First-principles data

At the PET-MAD-S 1.6+D3(BJ) (machine-learned potential) level, ZrHfCa2S6 (space group No. 146) shows a G_VRH of 29.74 GPa, an isotropic Young's modulus in the Voigt–Reuss–Hill (VRH) scheme of 78.73 GPa, a maximum phonon frequency at Γ (simulation cell) of 371.6 1/cm and an enthalpy of mixing ΔH_mix from the R32 end members CaZrS3 and CaHfS3 of -1.404 meV/atom. At the PET-OMat-S (machine-learned potential) level, Ta2NbC2Si (space group I4mm) shows a G_VRH of 84.16 GPa, an isotropic Young's modulus in the Voigt–Reuss–Hill (VRH) scheme of 220.8 GPa, a second-order elastic constant C11 of 346.2 GPa, a second-order elastic constant C12 of 189.4 GPa, a second-order elastic constant C13 of 111.4 GPa and a second-order elastic constant C33 of 276.4 GPa. According to SevenNet-0+D3(BJ) (machine-learned potential), HfTiCl8 (space group P-1) has a G_VRH of 7.05 GPa, an isotropic Young's modulus in the Voigt–Reuss–Hill (VRH) scheme of 17.90 GPa, a maximum phonon frequency at Γ (simulation cell) of 392.6 1/cm and a Voigt-Reuss-Hill Poisson ratio ν_VRH of 0.269. According to PET-OMAD-S (machine-learned potential), HgCd2S2Te (space group No. 156) has a G_VRH of 13.67 GPa, an isotropic Young's modulus in the Voigt–Reuss–Hill (VRH) scheme of 37.65 GPa, a second-order elastic constant C11 of 74.00 GPa, a second-order elastic constant C12 of 40.26 GPa, a second-order elastic constant C13 of 37.23 GPa and a second-order elastic constant C33 of 83.02 GPa.